A neutral cobalt antisite on the iron site in Co₃FeMg₂ in R3̄m (24-atom cell, from the pure elements) was studied in PET-OMat-S (machine-learned potential), where its defect formation enthalpy ΔHf equals -0.11 eV.
Within MACE-MPA-0 (machine-learned potential), a neutral chlorine vacancy in Cl₆InMgV in P312 (27-atom cell, from the pure elements) (remark: doubtful: it relaxed to a cell whose proportions differ from the given one's by over 8%) is found to have a defect formation enthalpy ΔHf of 2.21 eV.
Within LDA, a neutral Na vacancy (site 2 of 2) in Na2BiInSe4 in P2/m (32-atom cell, from the pure elements) (remark: doubtful: it includes the strain energy of another functional's geometry) is found to have a defect formation enthalpy ΔHf of 2.89 eV.
A neutral interstitial hydrogen atom in Ba₃Ga₂ in P4/mbm (40-atom cell, Ba-rich) was studied in PBEsol, where its defect formation enthalpy ΔHf equals -0.84 eV.
Within r²SCAN, a neutral aluminum vacancy (site 2 of 4) in Al₄AsGa₂Sb₅ in P3m1 (36-atom cell, from the pure elements) is found to have a defect formation enthalpy ΔHf of 2.71 eV.
Within mBEEF, a neutral Mn vacancy in Nb2Mn3Ge in R-3m (24-atom cell, from the pure elements) (remark: doubtful: it includes the strain energy of another functional's geometry) is found to have a defect formation enthalpy ΔHf of 2.11 eV.
Within r²SCAN, a neutral tin antisite on the silver site in Ag₃Se₃Sn in R3̄ (28-atom cell, from the pure elements) is found to have a defect formation enthalpy ΔHf of -0.29 eV.
Within HSE06, a neutral palladium vacancy in Al₅Pd in I4/mcm (48-atom cell, Al-rich) (remark: doubtful: it includes the strain energy of another functional's geometry) is found to have a defect formation enthalpy ΔHf of 1.40 eV.
Within r²SCAN, a neutral hydrogen vacancy (1-fold site) in H₅K₃Pd in P4/mbm (36-atom cell, from the pure elements) is found to have a defect formation enthalpy ΔHf of 1.24 eV.
A neutral selenium vacancy (site 2 of 2) in Se₃TeZn₄ in Amm2 (32-atom cell, from the pure elements) was studied in HSE06 (remark: doubtful: it includes the strain energy of another functional's geometry), where its defect formation enthalpy ΔHf equals 3.72 eV.
Within SevenNet-l3i5 (machine-learned potential), a neutral oxygen vacancy in O₃Rb₂Sn₂ in R3̄m (28-atom cell, from the pure elements) is found to have a defect formation enthalpy ΔHf of 3.69 eV.
Within r2SCAN+D3(BJ)-ATM, a neutral indium vacancy (next to 2 As and 2 P) in As₅Ga₄In₂P in Cm (36-atom cell, from the pure elements) is found to have a defect formation enthalpy ΔHf of 4.09 eV.
A neutral scandium antisite on the strontium site in O₆RuScSr₂ in R3̄ (30-atom cell, from the pure elements) was studied in PBEsol (remark: not the ground state), where its defect formation enthalpy ΔHf equals -0.71 eV.
A neutral palladium vacancy (site 2 of 4) in Pd₉YZr₂ in P4/mmm (24-atom cell, from the pure elements) was studied in r²SCAN, where its defect formation enthalpy ΔHf equals 2.28 eV.
A neutral Se interstitial in HfZr4Se10 in C2/m (30-atom cell, from the pure elements) was studied in LDA (remark: doubtful: it includes the strain energy of another functional's geometry), where its defect formation enthalpy ΔHf equals 1.09 eV.
A neutral Ru-on-Fe antisite in RuFeP4 in P2/m (24-atom cell, from the pure elements) was studied in r²SCAN, where its defect formation enthalpy ΔHf equals -0.72 eV.